[rev-vdW-DF2//r2SCAN+rVV10] clean Si(111)-(2×2) with adatoms, reaction Sb(CH3)3(g) → Sb(CH3)2* + CH3* (dissociative adsorption; Sb(CH3)2 goes to the Si rest atom and CH3 to the Si adatom) at an adatom and the nearest rest atom (bare Si and bare Si), 1.54 nm² supercell (remark: not checked against measurements; the path was followed in a higher electronic state; the surface has already gained unpaired spins): binding energy before reaction (negative if bound) = -0.88 eV
[r2SCAN meta-GGA] amorphous indium-gallium oxide (3:1 In:Ga), In atom (bonded to 6 O; 3.60 Å from the defect) at interstitial H (charge +1; as a hydroxyl; nearest metals In at 2.6 Å, In at 2.6 Å, In at 2.6 Å, In at 2.8 Å and In at 3.2 Å) (remark: such values missed their lab check, which had only other elements; a learned potential made the glass; includes a lasting rearrangement of the glass): ¹¹⁵In NMR quadrupolar coupling parameter C_Q = 240 MHz, electric-field-gradient (EFG) asymmetry η = 0.86
[DFT-LDA] yttrium- and fluorine-doped tetragonal Hf0.5Zr0.5O2 (space group P42/nmc) with Y on 3.12% of the cation sites and F on 1.56% of the anion sites, cell and ions relaxed to zero stress, single Zr16Hf15YO63F SQS cell (remark: the same calculation in r2SCAN+rVV10 missed its lab check): total energy relative to the ferroelectric orthorhombic phase (Pca21) = 37.3 meV per formula unit
[r2SCAN meta-GGA] zirconium-doped Ga2O3 in the α (R-3c) phase (Zr on 3.12% of Ga sites, 1.3×10²¹ Zr atoms per cm³), neutral dopants on a regular lattice, r2SCAN cell of the dopant-free crystal, SOC off (remark: the same calculation in HSE06 missed its lab check): optical effective mass m*_opt from rigidly filling the undoped host's conduction band with as many electrons = 0.438 mₑ, unscreened plasma frequency ħω_p (rigid-band model of the undoped host, same electron density) = 2.02 eV
[r2SCAN+rVV10] an O vacancy near the interface of orthorhombic HfO2(100) on amorphous SiO2, 3.0 Å into the orthorhombic HfO2 from interface 1, total charge 0, reaction: among the atoms of the O vacancy + H2, a step that breaks Hf-H and forms Hf-H and Hf-H (remark: one path at one site in one model; a more direct path may be much lower; a doubtful saddle; no saddle lies above both ends; not checked against measurements): backward barrier = 0.60 eV
[r2SCAN ΔSCF] amorphous mixed oxide of indium, gallium and zinc in the atomic proportions 10:1:1, O atom (of a hydroxyl; neighbours In at 2.19 Å (which has 6 O), In at 2.39 Å (6 O), In at 2.42 Å (6 O); H at 0.972 Å; 0.97 Å from the defect) at interstitial H (charge -1; as a hydroxyl; nearest metals In at 2.5 Å, In at 2.6 Å, In at 2.7 Å, In at 2.7 Å and In at 3.0 Å) (remark: a learned potential made the glass; it may ionize in a larger cell; metals trap two of the electrons, and in HSE06 such forms are almost never as stable as charge +1; includes a lasting rearrangement of the glass; without the cell's charged background, about 0.2 eV higher per unit of positive charge): O 1s core-level binding energy shift relative to the O average in the defect-free film = 1.07 eV
[rev-vdW-DF2] CH2OH adsorbed on Ru(0001) precovered with 2.5 acac per nm², 1.59 nm² cell, acac: acetylacetonate (remark: this method missed its lab check on clean surfaces): ΔE_form with CH4, H2O and H2 gases as the energy reference = 0.88 eV
[LAK on r2SCAN geometries] amorphous gallium-zinc oxide (1:5 Ga:Zn), H atom (neighbours Zn at 1.61 Å (which has 3 O), Zn at 1.71 Å (5 O); nearest O at 2.49 and 2.53 Å) at interstitial H (charge -1; as H on metal; nearest metals Zn at 1.6 Å, Zn at 1.7 Å, Zn at 2.7 Å, Zn at 2.9 Å and Zn at 3.0 Å) (remark: such values missed their lab check, which had only other elements; a learned potential made the glass; usually not the lowest form at this charge; includes a lasting rearrangement of the glass): ²H quadrupolar coupling constant (C_Q) = 0.084 MHz, electric-field-gradient (EFG) asymmetry η = 0.20